Calculated properties

When NH* + O* → OH* + N* on Ru(10-11) is calculated with harmonic transition-state theory on r²SCAN+rVV10//rev-vdW-DF2 (remark: the same calculation in rev-vdW-DF2 missed its lab check on barriers), the log10 of the site-normalized forward rate constant in s⁻¹ at unit coverages, 200 °C is -1.7, the log10 of the site-normalized forward rate constant in s⁻¹ at unit coverages, 300 °C is 0.9, the log10 of the site-normalized forward rate constant in s⁻¹ at unit coverages, 400 °C is 2.7 and the common logarithm of the rate constant of the back reaction in s⁻¹ per site, at 300 °C and unit coverages is 4.7.
When the reaction Ti(CH3)Cl3* + Si* → Ti(CH3)Cl2* + SiCl* on Si-terminated C49-TiSi2(021) (axes a < c < b) is calculated with harmonic transition-state theory on optB88-vdW//rev-vdW-DF2 (remark: the same calculation in rev-vdW-DF2 missed its lab check on barriers), the log10 of the site-normalized forward rate constant in s⁻¹ at unit coverages, 200 °C is 6.0, the log10 of the site-normalized forward rate constant in s⁻¹ at unit coverages, 300 °C is 7.0 and the log10 of the site-normalized forward rate constant in s⁻¹ at unit coverages, 400 °C is 7.7.
When CH$_{3}$N(C)CH$_{2}$CH$_{2}$N(C)CH$_{2}$* → CH$_{3}$N(C)CH$_{2}$CH$_{2}$NC* + CH$_{2}$* on Al/Co-terminated CoAl(110) is calculated with harmonic transition-state theory on r²SCAN+rVV10//rev-vdW-DF2 (remark: the same calculation in rev-vdW-DF2 missed its lab check on barriers; the energy of spin polarization is rev-vdW-DF2's; the slab's lower magnetic state isn't used), the 200 °C forward rate constant, log10(k/s⁻¹) is 4.4, the 300 °C forward rate constant, log10(k/s⁻¹) is 5.9, the 400 °C forward rate constant, log10(k/s⁻¹) is 7.0 and the common logarithm of the rate constant of the back reaction in s⁻¹ per site, at 300 °C and unit coverages is -2.4.
We ran harmonic transition-state theory on optB88-vdW//rev-vdW-DF2 on CHNH* → HCN* + H* on Co/Si-terminated CoSi(100) (remark: the same calculation in rev-vdW-DF2 missed its lab check on barriers) and found that its 200 °C forward rate constant, log10(k/s⁻¹) is -2.5, its 300 °C forward rate constant, log10(k/s⁻¹) is 0.2, its 400 °C forward rate constant, log10(k/s⁻¹) is 2.1 and its common logarithm of the rate constant of the back reaction in s⁻¹ per site, at 300 °C and unit coverages is 3.4.
We ran harmonic transition-state theory on rev-vdW-DF2 on the ligand-loss step (cyclo[CCHCHCHCH])Rh(COD)(ad) → cyclo[CCHCHCHCH](ad) + Rh(COD)(ad) on the (111) facet of Rh (cod: 1,5-cyclooctadiene) (remark: this method missed its lab check on barriers) and found that its 200 °C forward rate constant, log10(k/s⁻¹) is 5.7, its 300 °C forward rate constant, log10(k/s⁻¹) is 7.0, its 400 °C forward rate constant, log10(k/s⁻¹) is 7.9 and its common logarithm of the rate constant of the back reaction in s⁻¹ per site, at 300 °C and unit coverages is 11.1.
When the elementary step Mo(NH)(CO)$_{3}$* → Mo(NH)(CO)$_{2}$* + CO* on the Mo/N termination of β-Mo$_{2}$N(001) is calculated with harmonic transition-state theory on optB88-vdW//rev-vdW-DF2 (remark: the same calculation in rev-vdW-DF2 missed its lab check on barriers; only an estimate, as no saddle converged), the 200 °C forward rate constant, log10(k/s⁻¹) is 9.1, the 300 °C forward rate constant, log10(k/s⁻¹) is 9.8, the 400 °C forward rate constant, log10(k/s⁻¹) is 10.2 and the common logarithm of the rate constant of the back reaction in s⁻¹ per site, at 300 °C and unit coverages is 8.9.
When CH$_{3}$Br* → CH$_{3}$* + Br* on the N-terminated ε-TaN(10-11) surface is calculated with harmonic transition-state theory on optB88-vdW//rev-vdW-DF2 (remark: the same calculation in rev-vdW-DF2 missed its lab check on barriers), the 200 °C forward rate constant, log10(k/s⁻¹) is 12.5, the 300 °C forward rate constant, log10(k/s⁻¹) is 12.7, the 400 °C forward rate constant, log10(k/s⁻¹) is 12.9, the common logarithm of the rate constant of the back reaction in s⁻¹ per site, at 300 °C and unit coverages is -9.1 and the log10 of the reaction probability per gas-surface collision at 300 °C is 0.0.
When NiSi(111), Ni/Si-terminated: cyclo[C(CH$_{2}$CH$_{3}$)(SiCl$_{3}$)CHCHCHCH]* → cyclo[C(CH$_{2}$CH$_{3}$)(SiCl$_{2}$)CHCHCHCH]* + Cl* is calculated with harmonic transition-state theory on r²SCAN+rVV10//rev-vdW-DF2 (remark: the same calculation in rev-vdW-DF2 missed its lab check on barriers), the 200 °C forward rate constant, log10(k/s⁻¹) is -2.0, the 300 °C forward rate constant, log10(k/s⁻¹) is 0.7, the 400 °C forward rate constant, log10(k/s⁻¹) is 2.6, the common logarithm of the rate constant of the back reaction in s⁻¹ per site, at 300 °C and unit coverages is -11.4 and the log10 of the reaction probability per gas-surface collision at 300 °C is -1.4.
When the reaction AlH3(N(CH3)3)* → AlH2(N(CH3)3)* + H* on Mo(110) precovered with 5.3 Br per nm² (1.12 nm² surface supercell) is calculated with harmonic transition-state theory on rev-vdW-DF2 (remark: this method missed its lab check on clean surfaces' barriers; the layer rearranges into a higher form than its reference, and a lower one may exist; it may split as it lands; may be too fast, as any rise to the separated fragments isn't counted), the 200 °C forward rate constant, log10(k/s⁻¹) is 11.3, the 300 °C forward rate constant, log10(k/s⁻¹) is 11.6 and the 400 °C forward rate constant, log10(k/s⁻¹) is 11.9.
When the elementary step CH$_{3}$NC(CH$_{3}$)NCH$_{2}$O* + O* → CH$_{3}$NC(CH$_{3}$)NCHO* + OH* on Cu(111) is calculated with harmonic transition-state theory on optB88-vdW//rev-vdW-DF2 (remark: the same calculation in rev-vdW-DF2 missed its lab check on barriers), the log10 of the site-normalized forward rate constant in s⁻¹ at unit coverages, 200 °C is 5.2, the log10 of the site-normalized forward rate constant in s⁻¹ at unit coverages, 300 °C is 6.6, the log10 of the site-normalized forward rate constant in s⁻¹ at unit coverages, 400 °C is 7.5 and the common logarithm of the rate constant of the back reaction in s⁻¹ per site, at 300 °C and unit coverages is -2.1.
We ran harmonic transition-state theory on rev-vdW-DF2 on the reaction Hhfac* → hfac* + H* on Ir(211) (Hhfac: hexafluoroacetylacetone (enol), hfac: hexafluoroacetylacetonate) (remark: this method missed its lab check on barriers) and found that its 200 °C forward rate constant, log10(k/s⁻¹) is 6.5, its 300 °C forward rate constant, log10(k/s⁻¹) is 7.6, its 400 °C forward rate constant, log10(k/s⁻¹) is 8.4, its common logarithm of the rate constant of the back reaction in s⁻¹ per site, at 300 °C and unit coverages is 2.5 and its log10 of the reaction probability per gas-surface collision at 300 °C is 0.0.
When SiCl$_{3}$F(ads) → SiCl$_{3}$(ads) + F(ads) on Si-terminated tetragonal MoSi$_{2}$(112) is calculated with harmonic transition-state theory on RPBE//rev-vdW-DF2 (remark: the reactant is unbound in this method, so this means little), the 200 °C forward rate constant, log10(k/s⁻¹) is -2.0, the 300 °C forward rate constant, log10(k/s⁻¹) is 0.5 and the 400 °C forward rate constant, log10(k/s⁻¹) is 2.2.